DFT results

| compound | symmetry | case | theory | electron affinity (EA) [eV] |
|---|---|---|---|---|
| GaIn$_4$P$_5$ (1 0 0) | I-4 | film 9.1 angstroms in thickness | HSE06 | 3.18 |
| CdK$_2$SiTe$_4$ | - | film, in (100) orientation,, thickness ≈ 13 Å, indices referred to the ordered cell, Se substituted for the outermost Te | HSE12s | 3.49 |